First-principles data

formula & space group & case & theory & remark & net moment [μB/atom] \\
\hline
RbCeOSe & Pmm2, no. 25 & +3.6% biaxial strain in the (001) plane & HSEsol & - & 0.2 \\
TaCoNiSi₂ & I4̄m2, no. 119 & on the lattice of HfCoNiSi2 & PBE & - & 0.2 \\
Fe4Pd & I4/mmm & on the lattice of Fe4Ni & PBEsol & - & 2.0 \\
HfVCSi & R3m & at 20 GPa & WC & doubtful: the smearing may have much effect on the result & 0.0 \\